Formula, Functional, Remark, Shortest distance to an Rh atom at the transition state of the lowest-barrier hop [Å], "Saddle-point height over the outermost atom of the clean surface, lowest-energy hopping path [Å]", Bader charge at the saddle point of the lowest-barrier hop [e], Magnitude of the adatom's Hirshfeld spin moment at the transition state of the lowest-barrier hop [Bohr magnetons]
Os adatom on Rh(100), r2SCAN+rVV10, the program warned about an electronic state, 2.30, 1.76, 0.10, 2.29